Within PBEsol, InSi₅ (P4/mmm) is found to have a formation energy of 0.34 eV per atom.
Within rVV10, Al₄SeS₅ (Cm) is found to have a shear modulus (Hill average) of 23.47 GPa, a Young's modulus (Hill average) of 59.65 GPa, a highest zone-centre vibration of the computed cell of 508.5 cm⁻¹, an energy of mixing from Al2Se3 and Al2S3 in the P3m1 structure of 1.383 meV/atom and a Poisson's ratio (Hill average) of 0.271.